Computed values

Compound, System, Theory, Remark, ²H quadrupole coupling C_Q (eQV_zz/h) [MHz], Quadrupolar asymmetry
a-InGaZnO₄ at a low density of 4.75 g/cm³, "H atom (of a hydroxyl; nearest O at 0.966 and 2.37 Å; its O has Ga at 1.81 Å (which has 4 O), Zn at 1.98 Å (4 O)) at interstitial H (charge +1; as a hydroxyl; nearest metals Ga at 2.4 Å, Zn at 2.6 Å, Ga at 3.2 Å, In at 3.2 Å and Ga at 3.4 Å)", LAK on r2SCAN geometries, "such values missed their lab check, which had only other elements; a learned potential made the glass; includes a lasting rearrangement of the glass", 0.295, 0.08